Computed values

compound & space group & case & theory & remark & result \\
\hline
Co$_{4}$ZnMgS$_{8}$ & F-43m, #216 & neutral copper interstitial defect ($\mathrm{Cu_{i}}$), 28-atom cell, chemical potentials of the pure elements & DFT (LDA) & doubtful: it includes the strain energy of another functional's geometry & formation energy 1.06 eV \\
Ag$_{3}$ScAs$_{2}$O$_{7}$N & Cm, #8 & dopants on mutually distant sites & DFT (LDA) & doubtful & net spin moment of the cell 0.339 μB; largest spin moment on one atom 0.086 μB \\
Rh$_{2}$BaGe$_{2}$(101) surface & I4/mmm, #139 & 11.8 Å thick layer & PET-OMAD-S (machine-learned potential) & - & surface energy 1.19 J/m² \\
Cu$_{4}$ScP$_{2}$(11-20) surface & R-3m, #166 & 5.9 Å thick layer & r2SCAN+rVV10 & - & density of states within about 0.2 eV of the Fermi level 0.415 states/eV per atom \\